DFT results

r2SCAN+D4 gives monoclinic In2Cu2MgS5 (space group Cm, no. 8) a volume of 21.3 Å³ per atom.
MACE-MPA-0 (machine-learned potential) gives tetragonal Fe2B (space group I4/mcm, no. 140) a lowest optical phonon at the zone centre (negative if imaginary) of 67.28 cm⁻¹.